Computed values

When the reaction O-H* + SiH3(NiPr2) → O-SiH3* + HNiPr2 (first ligand exchange) on dried amorphous SiO2, with strained, exposed Si and 1.4 free OH per nm² (1.45 nm² supercell) is calculated with r2SCAN+rVV10 (remark: one patch of a glass that a learned potential made), the calculated energy gap of the unreacted thin slab including surface states is 5.79 eV, the calculated thin-slab band gap including surface states at the transition state is 4.41 eV and the calculated HOMO–LUMO gap of the thin slab after reaction (including surface states, any gaseous by-product removed) is 5.79 eV.